compound & symmetry & system & method & remark & result \\
\hline
bare Mo(110) & - & surface Mo atom (bonded to 10 Mo, and to O and N of the adsorbate; 0.1 Å above the adsorbate-free surface's top heavy atom) beside reacted N2O (split into N2 (on Mo) and O (on Mo)), coverage 0.89 per nm² & r2SCAN+rVV10 & other products may be lower & minimum bond distance r_min(Mo–Mo) 2.68 Å; longest Mo–Mo bond 3.22 Å; length of the Mo-O bond to the adsorbed species 2.06 Å; length of the Mo-N bond to the adsorbed species 2.10 Å \\
dissociative electron attachment to gas-phase MoSCl2 yielding MoSCl⁻ + Cl & - & - & B2GP-PLYP-D3(BJ)//ωB97X-D3(BJ) & not checked against measurements; spin-contaminated & 0 K thermochemical threshold energy 2.31 eV \\
ZrO2, tetragonal, S.G. P42/nmc, cation sites 12.5% Lu and 12.5% Nb & - & stress-free, Zr24Lu4Nb4O64 SQS supercell, one configuration & r2SCAN+rVV10 & this method missed its lab check & energy difference from the polar Pca2_1 phase, E − E(Pca2_1) -7.9 meV per formula unit \\
P segregant at the Ta-terminated Mo(110)/WC-type TaN(0001) coincidence interface & - & 1.05 nm² of interface per solute atom, surface cell ratio 15:14, relative rotation 0.4°, residual TaN strain 1.4% / -0.7% & GGA-PBEsol & the same calculation in r2SCAN missed its lab check; an idealized interface, with no sites tried inside the TaN & solute-induced change in the work of separation per solute atom in the Rice-Wang model, solute on the TaN side after fracture (negative = embrittling) -1.66 eV \\
a-SiO2 film with Ru(0001) top and bottom electrodes and 1.1 × 10¹⁴ extra O atoms/cm² & - & interface index 1 & r²SCAN & one small model of the interface; the same calculation in HSE06 failed its lab check on electron barriers & energy separation of the Fermi level above the oxide valence band maximum 3.29 eV \\
interstitial H in loosely packed, low-density amorphous InGaZnO4 (5.53 g/cm³) & - & mean over 3 sites with 1 Ga around the site, Fermi level at the conduction band minimum, against ½H2 & HSE06 & a learned potential made the glass; not checked against measurements & DFE in charge state -1 (hydride only in charge state -1) 1.04 eV \\
cubic Mo3Si & Pm-3n & carbon displaced off-center from the silicon lattice site & RPBE + defect scattering theory & not checked against measurements & dilute-limit defect resistivity per at.% 6.25 μΩ cm per at.% \\
zinc blende InP & - & V_P-N_P associate, charge state +3, Cs symmetry & PBEsol at r2SCAN's lattice & - & shortest defect bond length d_N-In from a single-k-point calculation in the 64-site supercell 2.159 Å \\
OH-terminated amorphous Al2O3 (7.2 OH nm⁻²) & - & tricarbonyl(cycloheptatriene)molybdenum adsorbed, cell footprint 1.11 nm² & r2SCAN+rVV10 & one patch of a glass that a learned potential made; the slab has a lower form & Δμ_z of the cell on adsorption, with z along the outward normal and positive meaning positive end outward 0.55 e Å; zero-point energy correction to the adsorption energy 0.05 eV; entropy change upon adsorption within the harmonic approximation, T = 250 °C, p = 1 bar -210 J/(mol K) \\
H2O adsorbed on Si-terminated C54-TiSi2(111) & - & - & rev-vdW-DF2 & - & closest O(ads)–Ti(surf) contact 2.40 Å; r(O–H) within the adsorbate 0.98 Å \\
Mn-doped Cu Σ5 (210)[001] symmetric tilt grain boundary (fcc) & - & X_Cu substitutional at the GB, distance to GB plane 1.1 Å, one X atom per 0.86 nm² & r²SCAN & this method missed its lab check & segregation energy relative to a substitutional site in bulk Cu (negative = favorable segregation) 0.11 eV \\
gas-phase dissociative ionization e⁻ + Ta(NtBu)F2 → Ta(NtBu)F⁺ + F + 2 e⁻ & - & - & PBE0-D3(BJ)//ωB97X-D3(BJ) & not checked against measurements & 0 K thermochemical threshold energy 13.54 eV \\
a free-standing (111) film of 5 cation layers cut from polar orthorhombic (Pca21) Hf0.5Zr0.5O2 & - & polar axis c, Hf and Zr in alternate planes, with 1 × (O replaced by N on the positive face and H⁺ added on the negative face) per 45 Å² cell & r2SCAN+rVV10 & not checked against measurements & ⟨d_M–O⟩ for μ_2-O at the negative polar surface 2.00 Å; average partial charge (Bader) of O with cation coordination number 2 at the negative polar surface -1.27 e; ⟨d_M–O⟩ for μ_3-O at the negative polar surface 2.15 Å; average partial charge (Bader) of O with cation coordination number 3 at the negative polar surface -1.34 e; ⟨d_M–O⟩ for μ_4-O at the negative polar surface 2.18 Å; average partial charge (Bader) of O with cation coordination number 4 at the negative polar surface -1.33 e \\
gas-phase dissociation GeH(OMe)2⁺ → GeH(OMe) + OCH3⁺ (rearranged) & - & - & ωB97M-V//ωB97X-D3(BJ) & not checked against measurements & ΔE of dissociation at 0 K 2.17 eV \\
amorphous indium zinc oxide with an atomic In:Zn ratio of 1:2 & - & O atom (bonded to 2 In and 2 Zn; 3.24 Å from the defect) at interstitial H (charge -1; as a hydroxyl; nearest metals Zn at 2.4 Å, In at 2.4 Å, In at 2.8 Å, Zn at 3.0 Å and In at 3.0 Å) & r²SCAN & not checked against measurements; a learned potential made the glass; it may ionize in a larger cell; metals trap two of the electrons, and in HSE06 such forms are almost never as stable as charge +1; without the cell's charged background, about 0.2 eV higher per unit of positive charge; with the core hole its sign may differ & O 1s binding energy shift in the initial-state approximation, relative to the O mean in the pristine film -0.12 eV; initial-state oxygen 1s core-electron binding energy minus that of the same atom without the defect 0.09 eV \\
C2H2 on the Al/Co-terminated (110) surface of CoAl & - & - & rev-vdW-DF2 & this method missed its lab check & energy of adsorption (negative = exothermic) -3.06 eV; ΔE_form (ref. CH4(g) and H2(g)) 1.44 eV \\